Simulation summary

PBEsol gives copper(I) sulfide (Cu2S) (P43212, #96) ([110] axis strained uniaxially by +0.5%) a minimum optical phonon frequency ω_min at the Γ point (imaginary modes negative) of 53.41 1/cm.
PBE+D3(BJ) predicts that platinum disulfide (PtS2) (P-3m1, #164) has a minimum optical phonon frequency ω_min at the Γ point (imaginary modes negative) of 293.7 1/cm.
optB88-vdW gives HfTe2 (P-3m1) (-4.5% uniaxial strain along [1-100]) a minimum optical phonon frequency ω_min at the Γ point (imaginary modes negative) of 77.36 1/cm.
MACE-MPA-0 (machine-learned potential) predicts that Cu2NiSe3 (P-6m2, #187) has a minimum optical phonon frequency ω_min at the Γ point (imaginary modes negative) of -96.96 1/cm.
PET-OMAD-S (machine-learned potential) gives CdHgSTe (Pmm2) a minimum optical phonon frequency ω_min at the Γ point (imaginary modes negative) of 20.19 1/cm.
PET-OMat-S (machine-learned potential) predicts that B2 CoFe (Pm-3m) (-2.4% biaxial strain in the (001) plane) has a minimum optical phonon frequency ω_min at the Γ point (imaginary modes negative) of 241.5 1/cm.
vdW-DF-C09 gives ordered Ta0.5Nb0.5N (P-6m2, #187) a minimum optical phonon frequency ω_min at the Γ point (imaginary modes negative) of 151.9 1/cm.
PET-OMAD-S (machine-learned potential) gives CdF2 (P42/mnm) a minimum optical phonon frequency ω_min at the Γ point (imaginary modes negative) of -78.45 1/cm.
MACE-MPA-0 (machine-learned potential) gives MgLaYO4 (I4mm, #107) a minimum optical phonon frequency ω_min at the Γ point (imaginary modes negative) of -98.88 1/cm.
rVV10+U gives BaSrZrSnO6 (Pmmm) a minimum optical phonon frequency ω_min at the Γ point (imaginary modes negative) of -91.56 1/cm.
PBEsol predicts that ordered Cd0.5Zn0.5S (P3m1, #156) (-2% isotropic strain within the (11-20) plane) has a minimum optical phonon frequency ω_min at the Γ point (imaginary modes negative) of 49.72 1/cm.
PET-OMat-S (machine-learned potential) gives NbCr3O8 (Pm, #6) a minimum optical phonon frequency ω_min at the Γ point (imaginary modes negative) of -30.88 1/cm.